compound & symmetry & method & result \\
\hline
Mn2SeTe & P4mm, tetragonal & r2SCAN & density of states within about 0.2 eV of the Fermi level 0.813 states/eV per atom; mean Fermi velocity 2.901 10⁵ m/s; spin polarisation near the Fermi level -38.51 %; largest spin moment on one atom 2.523 μB \\
Ca6AuIn & C2/m, monoclinic & PBEsol & density of states within about 0.2 eV of the Fermi level 1.010 states/eV per atom \\